DFT results

formula & space group & case & theory & remark & result \\
\hline
Zn2CdO3 & Cc & - & strained cells' stresses (r2SCAN+rVV10) & - & longitudinal (P-wave) modulus fed into AMSET 175 GPa \\
ordered Mg0.25Hg0.5Zn0.25S & I-4 & - & r2SCAN+rVV10 & - & ρ 5.58 g/cc; signed distance to the hull of all other phases (positive above) 43 meV atom⁻¹; cohesive energy (E_coh) 2.91 eV/atom \\
Sr2La2O5 & Cmce & temperature: 300 & HSE & - & largest principal value of the lattice thermal conductivity tensor at 300 K (HSE06, phonon BTE) 2.09 W/mK; mean lattice contribution to the thermal conductivity at 300 K with all elements monoisotopic (Boltzmann equation, HSE06) 1.94 W/mK; fraction of the scattering of heat-carrying phonons arising from four-phonon (4ph) processes in an HSE06 Boltzmann transport calculation at 300 K 12.9 %; phonon MFP at 50% of cumulative κL at 300 K from the HSE06 Boltzmann transport equation 7.2 nm; lattice contribution to the a-axis thermal conductivity at 300 K (HSE06 + BTE) 2.09 W/mK; lattice thermal conductivity along the b axis at 300 K from the Boltzmann transport equation with HSE06 1.68 W/mK \\
Mn3TaHf2 & P63/mmc & double counting: fixed, bands: r2scan, kelvin: 600 & r2SCAN+DMFT at 600 K with a fixed double counting, paramagnetic, with an assumed rate for phonons & with mostly assumed scattering & paramagnetic ρ_DMFT(600 K) 65 uOhm cm; paramagnetic DMFT Seebeck coefficient at 600 K 16 μV/K \\